First-principles data

Ca₂PdCu₄As₃ (space group P-4m2, tetragonal) by DFT (r2SCAN) => avg. Bader vol. (Ca) 13.5 Å³, avg. Bader vol. (Pd) 19.8 Å³, avg. Bader vol. (Cu) 14.2 Å³, avg. Bader vol. (As) 22.8 Å³
Ba₃Sr₃NbO₈ (space group R-3m, rhombohedral) by hybrid DFT (HSE06) => theoretical band gap Eg 0.00 eV